Calculated properties

With optB88-vdW//r2SCAN+rVV10, we obtain for (dimethylamino)trimethylsilane adsorbed on SiO2(101) in the α-cristobalite phase functionalized with Si-H groups at 4.9 nm⁻² (lateral cell area: 1.63 nm²) (remark: not checked against measurements) an adsorption energy of the intact molecule, negative when bound of -0.58 eV.